First-principles data

crystal & space group & functional & result \\
\hline
Lu5Si3C & P63/mcm & r²SCAN & first-neighbor distance r(Lu–C) 2.39 Å; first-neighbor distance r(Lu–Si) 2.91 Å \\
monoclinic Y$_8$Sb$_3$Te$_4$ & C2/m & r²SCAN+rVV10 & Fermi-level density of states 0.45 per eV per atom \\
cubic ThNiF$_6$ & Fm$\bar{3}$m & r²SCAN+U shifted to the HSE06 gap & photon energy at which the direct absorption coefficient reaches 10 μm⁻¹ 7.06 eV; α$_{direct}$ at λ = 589 nm 0.00 per μm; ideal solar cell efficiency η (thickness L = 0.5 μm, direct absorption) 0.0 % \\
orthorhombic BiEuSr$_2$Na$_3$As$_2$ & Amm2 & r²SCAN+U & average on-site plus induced spin moment μ$_s$ per Eu 6.98 μ_B \\
triclinic C$_{16}$H$_{11}$BrN$_2$O$_3$ & P$\bar{1}$ & r²SCAN+rVV10 & mean Bader charge on carbon atoms 0.14 e; mean Bader charge on hydrogen atoms 0.07 e; mean Bader charge on oxygen atoms -0.71 e; mean Bader charge on nitrogen atoms -0.47 e; mean Bader charge on bromine atoms -0.06 e \\
orthorhombic magnesium selenate (MgSeO$_4$) & Cmce & r²SCAN+SOC & valence-band spin-splitting energy 0.00 meV; coefficient α of the SOC-induced valence-band spin splitting 0.00 eV Å; spin-orbit-induced spin splitting in the conduction band 0.00 meV; conduction-band spin-splitting constant α 0.00 eV Å \\
NaCaBiCl6 & P-31c & r²SCAN+rVV10 & magnitude of C$_Q$(Ca) 0.614 MHz; maximum calcium nuclear quadrupole resonance (NQR) frequency 0.132 MHz; EFG V$_{zz}$ (Bi) 3.76 ×10²¹ V/m²; Bi quadrupolar asymmetry parameter η$_Q$ 0.00; magnitude of C$_Q$(Bi) 38.4 MHz; maximum bismuth nuclear quadrupole resonance (NQR) frequency 6.40 MHz \\
monoclinic TiHf$_5$C$_6$ & C2/m & r²SCAN & plasma frequency ω$_p$ 3.62 eV; root-mean-square Fermi velocity 7.08 ×10⁵ m/s; bulk resistivity × electron mean free path 27.7 ×10⁻¹⁶ Ω m²; ħω_p,min 3.58 eV; plasma frequency along the direction where it is highest 3.68 eV; electrical resistivity times electron mean free path (ρ·λ) for transport along the best axis 27.1 ×10⁻¹⁶ Ω m² \\
trigonal ScBa$_3$Sb$_2$O$_9$ & P$\bar{3}$m1 & r²SCAN & interband imaginary permittivity ε″ at 3 eV 0.71; interband imaginary permittivity ε″ at 5 eV 1.0 \\
Ca3Zn(SeO3)4 & I41/a & r²SCAN & E_above_hull 0.0 meV per atom; cohesive energy E$_c$ 4.43 eV/atom; volumetric mass density 3.56 g cm⁻³ \\
Ca2NpIr3 & R-3m & r²SCAN & plasma frequency ω$_p$ 3.01 eV; root-mean-square Fermi velocity 2.98 ×10⁵ m/s; bulk resistivity × electron mean free path 18.7 ×10⁻¹⁶ Ω m²; ħω_p,min 2.76 eV; plasma frequency along the direction where it is highest 3.45 eV; electrical resistivity times electron mean free path (ρ·λ) for transport along the best axis 14.3 ×10⁻¹⁶ Ω m² \\
rhombohedral TmTl$_2$KCl$_6$ & R$\bar{3}$ & r²SCAN+rVV10 & CBM effective mass 0.81 m₀ \\